First-principles data

compound	symmetry	functional	remark	result
hexagonal Sb2Te	P-3m1	r²SCAN+D4	-	density 6.41 g/cm³; energy above competing phases 7 meV/atom; states at Fermi level 0.05 per eV per atom
chalcopyrite CuFeS2	-	r²SCAN+rVV10	-	largest altermagnetic splitting 0.16 eV; lead of the best altermagnetic order over the best other 68.6 meV per magnetic atom
TlAc2CuSe4	Cmcm	r²SCAN+rVV10	-	density 7.06 g/cm³; energy above competing phases 73 meV/atom; cohesive energy 4.68 eV/atom
Ba2Ag2NiO2Se2	I4/mmm	r2SCAN meta-GGA	-	volume 19.8 Å³ per atom
Rb2PtN2	Immm	r²SCAN+rVV10	-	volume 24.9 Å³ per atom
NdTeBr	Pmmn	GGA-PBE	4f moments left out	net magnetic moment 0.00 μB per atom
NaGe2VO6	C2/c	r²SCAN+rVV10	-	net magnetic moment 0.00 μB per atom
NpAsS	P21/m	r2SCAN meta-GGA	the magnetic order is undecided	net magnetic moment 1.32 μB per atom